P-type conduction in ReTi$_{2}$B$_{2}$ (P4/mbm, No. 127) was studied in HSE06 with spin–orbit coupling, where its Seebeck coefficient at 600 K and a carrier concentration of 1e+18 cm⁻³ equals 12 μV K⁻¹, its Seebeck coefficient at 600 K and a carrier concentration of 1e+19 cm⁻³ equals 12 μV K⁻¹, its Seebeck coefficient at 600 K and a carrier concentration of 1e+20 cm⁻³ equals 12 μV K⁻¹ and its Seebeck coefficient at 600 K and a carrier concentration of 1e+21 cm⁻³ equals 12 μV K⁻¹.
Conduction electrons in Bi$_{2}$GeS$_{4}$ (R$\bar{3}$m, No. 166) was studied in r²SCAN with spin–orbit coupling (remark: The undoped crystal's own electrons and holes change the coefficient by 10 μV/K or more up to 10¹⁸ per cm³ at 600 K and up to 10¹⁹ at 900 K, and the second set's often at heavier doping and lower temperature too. Those values hang on the gap, and on giving electrons and holes the same relaxation time. r2SCAN usually makes a gap too narrow. HSE06 gives these bands a gap of 0.73 eV), where its Seebeck coefficient at 600 K and a carrier concentration of 1e+18 cm⁻³ equals -297 μV K⁻¹, its Seebeck coefficient at 600 K and a carrier concentration of 1e+19 cm⁻³ equals -275 μV K⁻¹ and its Seebeck coefficient at 600 K and a carrier concentration of 1e+20 cm⁻³ equals -114 μV K⁻¹.
Within HSE06 with spin–orbit coupling, p-type conduction in trigonal Ge$_{2}$Sb$_{2}$Te$_{5}$ is found to have a Seebeck coefficient at 600 K and a carrier concentration of 1e+18 cm⁻³ of 26 μV K⁻¹, a Seebeck coefficient at 600 K and a carrier concentration of 1e+19 cm⁻³ of 53 μV K⁻¹, a Seebeck coefficient at 600 K and a carrier concentration of 1e+20 cm⁻³ of 111 μV K⁻¹ and a Seebeck coefficient at 600 K and a carrier concentration of 1e+21 cm⁻³ of 16 μV K⁻¹.
P-type conduction in ABW-type AlCsSiO$_{4}$ was studied in HSE06 with spin–orbit coupling, where its Seebeck coefficient at 600 K and a carrier concentration of 1e+18 cm⁻³ equals 799 μV K⁻¹, its Seebeck coefficient at 600 K and a carrier concentration of 1e+19 cm⁻³ equals 601 μV K⁻¹, its Seebeck coefficient at 600 K and a carrier concentration of 1e+20 cm⁻³ equals 403 μV K⁻¹ and its Seebeck coefficient at 600 K and a carrier concentration of 1e+21 cm⁻³ equals 206 μV K⁻¹.